Computed values

With harmonic transition-state theory on r2SCAN+rVV10//rev-vdW-DF2, we obtain for SiH2I2(ads) → SiHI2(ads) + H(ads) on MoSi2(112) (tetragonal, Si termination, I precoverage 5.6 nm⁻²) (lateral cell area: 1.24 nm²) (remark: the same calculation in rev-vdW-DF2 missed its lab check on clean surfaces' barriers; the surface itself rearranges; the barrier may be far too high, as the path may not begin at the reactant's lowest pose; the layer rearranges into a higher form than its reference, and a lower one may exist; the search may have missed a lower arrangement of the layer) a log10(k1/s⁻¹), forward step, T = 200 °C of -1.6, a log10(k1/s⁻¹), forward step, T = 300 °C of 1.0 and a log10(k1/s⁻¹), forward step, T = 400 °C of 2.8.

With r2SCAN-D4/SMD//B3LYP-D4, we obtain for the aqueous cleavage of the Si-O bond of Si(OH)F2-OH by F⁻ with NH4⁺ (1 M pre-complexed etchant, +3 explicit H2O, associative route) (remark: this method missed its lab check) a Gibbs free energy barrier at 25 °C (largest rise from the reactants or any preceding minimum) of 45.6 kJ/mol and a log10 of the Eyring rate constant per bond (s⁻¹) at 25 °C and 1 M preassociated etchant of 4.8.

Calculations on a vanadium atom occupying a Si lattice site adjacent to an interstitial H atom in 4H-carborundum (at a cubic (k) Si lattice site, total spin moment 1 μB in the +1 charge state and 2 μB in the 0 charge state) with r2SCAN (remark: such values missed their lab check) yield a spectral width of the emission at T = 0 K (e⁻ capture, initial q = +1) of 0.33 eV and an emission bandwidth at 0 K for hole capture by a center of charge 0 of 0.32 eV.

With RPBE ΔSCF on r2SCAN+rVV10 geometries, we obtain for a surface Ni atom (bonded to 6 Si, and to Hf of the adsorbate; 1.3 Å below the adsorbate-free surface's top heavy atom; one of 2 alike) beside reacted HfI4 (split into HfI2 (on Ni and Si), I (on Ni) and I (on Si)) on bare NiSi(010), in the setting Pnma, whose b is the shortest axis (coverage 0.89 per nm²) (remark: its lab check passed, but had no case like this; the thin slab distorts; the surface is metastable, as it has a lower form; other products may be lower) a Ni 2p3/2 binding energy shift relative to the substrate peak of -0.53 eV.

Calculations on a Ga atom (bonded to 5 O; 3.32 Å from the defect) at interstitial H (charge -1; as H on metal; nearest metals Ga at 1.5 Å, Ga at 2.5 Å, Ga at 2.8 Å, Ga at 2.9 Å and Ga at 2.9 Å) in amorphous Ga-Zn oxide (Ga:Zn = 5:1) with LAK on r2SCAN geometries (remark: such values missed their lab check; a learned potential made the glass; usually not the lowest form at this charge; includes a lasting rearrangement of the glass) yield a ⁷¹Ga NMR quadrupolar coupling parameter C_Q of -23.2 MHz.

With r2SCAN+rVV10, we obtain for tetragonal (P42/nmc) HfO2 with Y on 12.5% of the cation sites and compensating vacancies on 3.12% of the O sites (clamped to the polar phase's (111) plane at -2% biaxial strain, in its own lowest orientation, one quasi-random Hf28Y4O62 cell) (remark: not checked against measurements; the tetragonal cell is distorted, and is tetragonal only on average) a shortest lattice parameter of the pseudocubic cell of 5.086 Å, an intermediate edge length of the pseudocubic cell of 5.095 Å and a longest pseudocubic axis of 5.104 Å.

Calculations on Gd:Hf0.25Zr0.75O2 in the antipolar Pbca phase, 12.5 cation% Gd, with compensating V_O on 3.12% of O sites (relaxed lattice parameters and positions (zero stress), one Zr21Hf7Gd4O62 SQS, no configurational averaging) with r2SCAN (remark: not checked against measurements) yield a shortest lattice parameter of the pseudocubic cell of 5.094 Å, an intermediate edge length of the pseudocubic cell of 5.159 Å and a longest pseudocubic axis of 5.287 Å.

Calculations on the reaction Co(Me-amd)2* → Co(Me-amd)* + Me-amd* on Si-terminated CoSi2(111) precovered with 16.1 Si per nm² (1.49 nm² cell, Me-amd: N,N'-dimethylacetamidinate) with RPBE//rev-vdW-DF2 (remark: the saddle has no imaginary mode on a rigid slab) yield an activation barrier relative to the adsorbed reactant of 0.56 eV and a transition-state level on the energy profile, with the gas-phase reactant as zero of -1.01 eV.